K2HoF5 [Pnma] was studied in r2SCAN+rVV10 (remark: 4f moments left out), where its net moment equals 0.00 μB per atom.
NbTc₂As (niobium technetium arsenide) [No. 225] was studied in r2SCAN, where its net moment equals 0.00 μB per atom.
Within HSE06+D3, Mg4 Se1 Te3 [No. 115] is found to have a net moment of 0.00 μB per atom.
Within r2SCAN, Cr₂Ru intermetallic [No. 227] (remark: the magnetic order is undecided) is found to have a net moment of 0.00 μB per atom.
minrecordite (CaZn(CO₃)₂) was studied in r2SCAN, where its net moment equals 0.00 μB per atom.
Within r2SCAN+rVV10, La₁₆Pd₁₅SnSb₃₂ (lanthanum palladium tin antimonide) [No. 121] is found to have a net moment of 0.00 μB per atom.
Within r2SCAN+rVV10, Pb2CdO2Br2 [C2/m] is found to have a net moment of 0.00 μB per atom.
Within r2SCANh, LuBi17Sc6O36 [P1] is found to have a net moment of 0.00 μB per atom.
Ag1 Na15 Rb8 Sb8 Se32 [No. 82] was studied in HSEsol, where its net moment equals 0.00 μB per atom.
Within PBEsol, Th2CN [R-3m] is found to have a net moment of 0.00 μB per atom.
Sc3SbSe2 [Immm] was studied in r2SCAN, where its net moment equals 0.00 μB per atom.
Within r2SCAN, Ni₃Cu₂Al intermetallic [No. 99] (remark: the magnetic order is undecided) is found to have a net moment of 0.00 μB per atom.
Within r2SCAN, CsAg3Se2 [C2/m] is found to have a net moment of 0.00 μB per atom.
zincblende ZnS was studied in r2SCAN+rVV10, where its net moment equals 0.00 μB per atom.
TaVC (tantalum vanadium carbide) [No. 156] was studied in r2SCAN, where its net moment equals 0.00 μB per atom.
PbEr₂I₂ (lead erbium iodide) [No. 166] was studied in HSE06+D3 (remark: 4f moments left out), where its net moment equals 0.00 μB per atom.
Ti₂MnPdSb₂ (titanium manganese palladium antimonide) [No. 160] was studied in r2SCAN, where its net moment equals 0.00 μB per atom.
Zr₂AlGe (zirconium aluminum germanide) [No. 11] was studied in r2SCAN, where its net moment equals 0.00 μB per atom.
Within r2SCAN+rVV10, CeZrIn₆ intermetallic [No. 123] (remark: the magnetic order is undecided) is found to have a net moment of 0.00 μB per atom.
Within r2SCAN, B3 O9 Ra3 Y1 [No. 148] is found to have a net moment of 0.00 μB per atom.
Hg₁₁Tl intermetallic [No. 191] was studied in r2SCAN+rVV10, where its net moment equals 0.00 μB per atom.
NbMo₂O₆ (niobium molybdenum oxide) [No. 102] was studied in r2SCAN+U+rVV10, where its net moment equals 0.00 μB per atom.
Rb₁₆Hg₇ZnF₃₂ (rubidium mercury zinc fluoride) [No. 47] was studied in r2SCAN0, where its net moment equals 0.00 μB per atom.
O32 Ru1 Si7 Sr16 [No. 1] was studied in r2SCAN0, where its net moment equals 0.04 μB per atom.
Within r2SCAN+rVV10, Tl₃BiTe₂ (thallium bismuth telluride) [No. 139] is found to have a net moment of 0.00 μB per atom.
Within r2SCAN, CaAl₂O₄ (calcium aluminum oxide) [No. 11] is found to have a net moment of 0.00 μB per atom.
Within r2SCAN, Cu₁₉Ge (copper germanide) [No. 123] is found to have a net moment of 0.00 μB per atom.
Cd8 Hg7 Ru1 S8 Se8 [No. 1] was studied in r2SCAN+rVV10, where its net moment equals 0.00 μB per atom.
Within r2SCAN, GdCoGa₂ intermetallic [No. 65] is found to have a net moment of 0.00 μB per atom.
Within HSE06+D3, NaTmTi2O6 [Pmn21] (remark: 4f moments left out) is found to have a net moment of 0.00 μB per atom.
Ag1 La3 S7 Si1 [No. 173] was studied in r2SCAN, where its net moment equals 0.00 μB per atom.
Within r2SCANh, Y7RhV8O32 [I-4] (remark: the magnetic order is undecided) is found to have a net moment of 0.08 μB per atom.